With OFR2, we obtain for Ta12Ir3Rh (Fm-3, no. 202) an electronic DOS in a window of about ±0.4 eV centered on the Fermi energy of 0.564 states/eV per atom.

Calculations on a neutral V_O center (site 3 of 3) in Sr2ZrTaO6 (P-1, no. 2) (cell size N_atoms = 30) with MS-B86bl yield an electronic DOS in a window of about ±0.4 eV centered on the Fermi energy of 0.269 states/eV per atom.

With AM05, we obtain for CuAl3 (P-3m1, no. 164) an electronic DOS in a window of about ±0.4 eV centered on the Fermi energy of 0.362 states/eV per atom.

Calculations on a Pb_Si center (4-fold site) in Ca2MgPt4Si3 (P-4m2, no. 115) (substitution level 1/12) with r²SCAN+rVV10 yield an electronic DOS in a window of about ±0.4 eV centered on the Fermi energy of 0.465 states/eV per atom.